Nb at the Σ9 (221)[1-10] symmetric tilt grain boundary in bcc Mo, one solute atom per 0.89 nm²; r2SCAN (remark: not checked against measurements); ΔE_seg,FS from substitutional bulk Mo, minimum-energy site on either fracture surface, negative if bound -0.20 eV